[HSE06 on r2SCAN geometries] a-InGaO (In:Ga = 2:1), In atom (bonded to 5 O at 2.04 to 2.19 Å), defect-free, quenched sample 6 (remark: such values missed their lab check, which had only other elements; a learned potential made the glass): indium-115 quadrupolar coupling C_Q = -242 MHz
[HSE06 on r2SCAN geometries] a-InZnO (In:Zn = 5:1), In atom (bonded to 6 O at 2.04 to 2.39 Å), defect-free, quenched sample 5 (remark: such values missed their lab check, which had only other elements; a learned potential made the glass): indium-115 quadrupolar coupling C_Q = -342 MHz
[LAK on r2SCAN geometries] a-InGaZnO (In:Ga:Zn = 3:1:1), In atom (bonded to 6 O; to 5 O without the defect; 2.85 Å from the defect) at interstitial H (charge -1; as a hydroxyl; nearest metals In at 2.6 Å, Zn at 2.8 Å, In at 2.8 Å, In at 2.9 Å and In at 3.0 Å) (remark: such values missed their lab check, which had only other elements; a learned potential made the glass; it may ionize in a larger cell; metals trap two of the electrons, and in HSE06 such forms are almost never as stable as charge +1; includes a lasting rearrangement of the glass): indium-115 quadrupolar coupling C_Q = -227 MHz
[HSE06 on r2SCAN geometries] amorphous In-Ga oxide (In:Ga = 3:1), In atom (bonded to 5 O and 1 H; to 6 O without the defect; 2.18 Å from the defect) at an O vacancy holding one H (charge +1; as H on metal; the missing O was bonded to 3 In and 1 Ga; nearest metals Ga at 2.0 Å, In at 2.1 Å, In at 2.2 Å, In at 2.4 Å and In at 3.6 Å) (remark: such values missed their lab check, which had only other elements; a learned potential made the glass): indium-115 quadrupolar coupling C_Q = 233 MHz